Computed values

When a neutral vacant lithium site (Va_Li) in ferroelectric LiO3Ta (No. 161) (40-atom cell) is calculated with GGA-PBEsol, the mean outward shift of the defect site's first shell of neighbours is 0.107 Å and the largest shift of a host atom is 0.136 Å. When Si4TiZr (No. 22) is calculated with GGA-PBEsol, the density of states within about 0.2 eV of the Fermi level is 0.358 states/eV per atom. We ran GGA-PBEsol on a neutral vacant iridium site (Va_Ir) (next to 9 Ir and 3 Ru) in Ir6Ru (No. 12) (28-atom cell) and found that its density of states within about 0.4 eV of the Fermi level is 0.957 states/eV per atom. When InGa3Al4P6As2 (Pm) is calculated with GGA-PBEsol, the hole mass (harmonic mean over directions) is 0.221 m_e and the energy of mixing from Ga2Al2P3As and In2Al2P3As in the Pm structure is -2.037 meV/atom. When the (100) facet of GeHfSi3Ti (No. 5) (8.6 Å film) is calculated with DFT-LDA, the work function is 4.34 eV. When a neutral interstitial hydrogen atom (H_i) in C3Nb2Ta (No. 10) (24-atom cell) is calculated with GGA-PBEsol, the density of states within about 0.4 eV of the Fermi level is 0.310 states/eV per atom. We ran GGA-PBE on the (010) surface of IrNiSi2 (Pmc21) (11.9 Å film) and found that its work function is 4.66 eV. We ran GGA-PBE on LaNi2Si2 (No. 139) and found that its density of states within about 0.2 eV of the Fermi level is 0.733 states/eV per atom. When Al substituting for Zn in CdZnSSe (Pmm2) (under +0.75% of biaxial strain in the (100) plane ({100} on the underlying tetragonal axes), 1 in 8) is calculated with GGA-PBEsol, the lattice constant a is 3.998 Å, the lattice constant b is 4.085 Å, the lattice constant c is 5.830 Å, the mean distance from the doped site to its 4 nearest neighbours is 2.368 Å and the change in volume per atom is 0.747 %. We ran GGA-PBEsol on CN4Si2 (No. 11) and found that its volume is 9.0 Å³/atom. When the (010) facet of Se4VZr (No. 7) (19.0 Å film) is calculated with MACE-MPA-0 (machine-learned potential), the surface energy is 0.57 J/m2. When a neutral vacant oxygen site (Va_O) (next to 3 Mg and 1 Pt) in Mg2O4Pt (No. 74) (28-atom cell, from the pure elements) is calculated with SevenNet-0 (machine-learned potential), the formation energy is 3.27 eV. When BiInSb2Te6 (Cm) is calculated with PBE+D3(BJ), the volume is 31.7 Å³/atom. We ran HSE06@PBE on BaCl2 (Pnma) and found that its calculated band gap is 6.21 eV. When the (100) surface of HfZrO4 (Pmmn) (7.1 Å film) is calculated with r2SCAN meta-GGA (remark: doubtful: it includes the strain energy of another functional's geometry), the surface energy is 1.25 J/m2. When AsBr4P3Pd4 (No. 1) is calculated with GGA-PBEsol (remark: doubtful: it includes the strain energy of another functional's geometry), the formation energy is -0.24 eV/atom.